Calculated properties

Calculations on a neutral nitrogen monovacancy (v_N) (next to 3 Al) in aluminum vanadium nitride Al3V3N8 (space group P-6, No. 174) (28-atom host supercell) with PBEsol (remark: doubtful) yield a density of states within about 0.4 eV of the Fermi level of 0.210 states/eV per atom.